Crystal & Case & Method & Shortest adsorbate–surface C–Ru distance [angstrom] \\
\hline
CO on clean Ru(10$\bar{1}$0) & molecular adsorption, coverage 1.09 nm⁻² & rev-vdW-DF2 & 1.88 \\